Q: What does RPBE give for Cu (fcc) sigma-9 (221)[1-10] symmetric tilt boundary containing Mn (one segregated atom for every 0.77 nm² of boundary) (remark: the same calculation in r2SCAN missed its lab check)?
A: The ΔE_seg for the most stable segregation site, bulk Cu substitutional reference (negative = attractive) is -0.04 eV.